Calculated properties

Na4CrSbO6 (No. 5)
functional: r2SCAN+U
d33,max: 1.4 pC/N
largest e33 over all crystal orientations: 0.27 C/m²
maximum effective transverse piezoelectric coefficient e31,f: 0.26 C/m²
piezoelectric d coefficient for hydrostatic loading: 0.4 pC/N
minimum principal converse piezoelectric coefficient d with the field along the polar axis: -1.1 pC/N
largest shear component of the piezoelectric tensor dij: 3.4 pC/N

lanthanum bismuth iron oxide LaBiFe2O6 (No. 146)
functional: r2SCAN+U
d33,max: 18.1 pC/N
largest e33 over all crystal orientations: 3.59 C/m²
maximum effective transverse piezoelectric coefficient e31,f: 1.59 C/m²
piezoelectric d coefficient for hydrostatic loading: 18.5 pC/N
minimum principal converse piezoelectric coefficient d with the field along the polar axis: 0.4 pC/N
largest shear component of the piezoelectric tensor dij: 29.6 pC/N